- α-cristobalite SiO2(101) with 4.9 single silanols per nm², band of the bend of OH bonded to Si (mixed with the Si-O stretch of OH bonded to Si; motion of the slab's own bonds; the higher in wavenumber of 2 such; one mode per cell) at the reacting site after the step Hf-O-H* + TiCl4 → Hf-O-TiCl3* + HCl (earlier: HfCl4 binds at O-H and loses Cl as HCl, then H2O replaces the grafted group's Cl with OH, releasing HCl (three times)), 1.6 nm² cell: rev-vdW-DF2 (remark: not checked against measurements; the product may have lower forms) infrared intensity I⊥ (per cell, field perpendicular to the surface plane) 24 km/mol